DFT results

Calculations on KH2PO3S [Cm] (+3% equibiaxial strain in (100), other strain components zero) with rSCAN (remark: doubtful) yield a harmonic mean of the directional hole effective masses of 8.188 mₑ.

Calculations on a 2D form of Al5InTe3Se3 with revPBE yield a computed direct band gap of 1.862 eV.

With PBE+U, we obtain for NaSrCoF6 [P1] an average volume per atom of 15 Å3/atom.

With GGA-PBE, we obtain for CdZn5S5Se [P3m1] (+0.8% isotropic strain within the (10-10) plane) an average volume per atom of 22 Å3/atom.

With PET-OMat-S (machine-learned potential), we obtain for ZrPt7Si5Ge3 [Pm] an average volume per atom of 16 Å3/atom.

Calculations on Hf3TiN4 [Pmm2] (uniaxially strained by -0.75% along [001]) with GGA-PBE (remark: doubtful) yield a near-Fermi-level density of states (DOS, window half-width ≈ 0.2 eV) of 0.294 states/eV per atom.

With GGA-PBE, we obtain for In3BAl2N6 [Cm] a harmonic mean of the directional hole effective masses of 0.326 mₑ.

With r²SCAN+D3(BJ), we obtain for NaAsF4 [R-3m] a harmonic mean of the directional hole effective masses of 3.418 mₑ.

Calculations on MgHgS2 [P-4m2] with PBE+D4 yield a harmonic mean of the directional hole effective masses of 0.342 mₑ.

Calculations on Ga3Al2NSb4 [Imm2] with GGA-PBEsol yield a crystal density of 5.264 g/cm³, a mean nearest-neighbour distance of 2.461 angstrom, a lattice parameter a of 4.002 angstrom, a lattice parameter b of 4.204 angstrom, a length of lattice vector c of 28.66 angstrom and an average distance from the N site to its 4 nearest neighbors of 2.162 angstrom.

With rev-vdW-DF2, we obtain for HfTe2 [P6_3/mmc] (remark: without LO-TO splitting) a maximum zone-center phonon frequency (no LO-TO splitting) of 183 cm^-1.

With MEAM (force field), we obtain for B1 TiC (+1.5% equibiaxial strain in (001), other strain components zero) (remark: without LO-TO splitting) a maximum zone-center phonon frequency (no LO-TO splitting) of 721 cm^-1.